InB2N3 in Cmc21 was studied in PBEsol, where its average distance between B and its 4 nearest neighbours equals 1.609 angstrom. AlIn4B3Sb4As4 in Imm2 was studied in PBE, where its average distance between B and its 4 nearest neighbours equals 2.314 angstrom. Within PBEsol, AlBN2 in Cm is found to have an average distance between B and its 4 nearest neighbours of 1.608 angstrom. Within r2SCAN, BAl3P4 in Cc is found to have an average distance between B and its 4 nearest neighbours of 2.074 angstrom.